| compound | space group | case | functional | remark | conduction band minimum below the vacuum level [eV] |
|---|---|---|---|---|---|
| cesium gallium hydride (CsGaH₄) | Pnma | (100) surface plane, 14.8 Å slab | DFT-PBEsol | - | 1.65 |
| strontium lanthanum copper selenide (SrLaCuSe₃) | P2₁/m | (010) surface plane, 10.3 Å slab | DFT-HSE06 | - | 3.50 |
| Ag₂Cr₂SiS₆ | C2/m | (010) surface plane, 10.2 Å slab | HSE12 | not the ground state | 4.06 |
| In₅As₄Sb | Imm2 | (100) surface plane, 8.7 Å slab | DFT-PBEsol | - | 4.02 |
| Ga₃N₂P | Cmc2₁ | (110) surface plane, 10.2 Å slab | DFT (LDA) | - | 4.35 |
| PbMn2Br6 | - | I substituting for Br (next to 3 Mn) in a sheet, 1 in 18 | DFT (LDA) | - | 4.58 |
| yttrium tin telluride (Y₄SnTe₄) | C2/m | (010) surface plane, 8.6 Å slab | SCAN+rVV10 | - | 3.81 |
| SrGeF₆ (strontium hexafluorogermanate) | Fm3̄m | (110) surface plane, 11.9 Å slab | DFT-PBEsol | - | 3.32 |
| HgSe (mercuric selenide) | Pmn2₁ | (100) surface plane, 9.8 Å slab | mTASK | - | 4.54 |
| CaMgP | I4/mmm | (100) surface, 8.2 Å film | r²SCAN+D4 | - | 3.05 |
| In₃GaAsSb₃ | R3m | (112̄0) surface plane, 6.7 Å slab | DFT-HSE06 | - | 4.32 |
| GaAl₂BN₄ | I4̄ | (100) surface plane, 10.6 Å slab | PBEsol+D3 | doubtful: a missing or small moment may come from starting with too little spin, or none | 5.73 |
| strontium nitride (SrN₆) | Fddd | (010) surface plane, 11.5 Å slab | DFT-r2SCAN | - | 1.92 |
| CuAsO₄ | I4₁md | (100) surface plane, 9.5 Å slab | TM | - | 7.28 |
| ScAgF4 | P21/c | (010) surface, 12.9 Å film | DFT-r2SCAN | - | 3.87 |
| TiSnPtS6 | R3 | sheet, 1 layer | r²SCAN+rVV10 | doubtful | 5.65 |
| lithium iron aluminum oxide (LiFeAl₂O₆) | C2/m | (010) surface plane, 8.4 Å slab | DFT-HSE06 | not the ground state | 4.73 |
| LaAuAsH | P3m1 | (112̄0) surface plane, 8.7 Å slab | DFT-PBEsol | - | 3.66 |
| CaBiO₂I | I4mm | (100) surface plane, 9.9 Å slab | r²SCAN+D3(BJ) | - | 3.43 |
| SrGaSiH | P3m1 | (112̄0) surface plane, 8.3 Å slab | DFT-HSE06 | - | 3.19 |
| HfTiSe₃Te | Pm | two-dimensional crystal, 2-layer | HISS | doubtful | 4.89 |
| aluminum phosphide (AlP₃) | R3̄m | (112̄0) surface plane, 10.6 Å slab | DFT-r2SCAN | - | 4.97 |
| vacancy-ordered double perovskite potassium hexachlorotitanate(IV) | - | (111) surface plane, 22.5 Å slab | HISS | - | 4.08 |
| gallium selenide (GaSe₂) | P1̄ | two-dimensional crystal, 1-layer slab | rVV10 | - | 4.18 |